Simulation summary

Task: estimate the r²SCAN result for an O atom (bonded to 1 In and 3 Zn; 2.53 Å from the defect) at an O vacancy (charge +2; the missing O was bonded to 2 In, 1 Ga and 1 Zn; nearest metals In at 2.3 Å, Zn at 2.4 Å, In at 2.5 Å, Ga at 2.8 Å and Zn at 3.3 Å) in a-InGaZnO4 (remark: such values missed their lab check; a learned potential made the glass).
Answer: C_Q(¹⁷O) 2.06 MHz and EFG asymmetry parameter η 0.78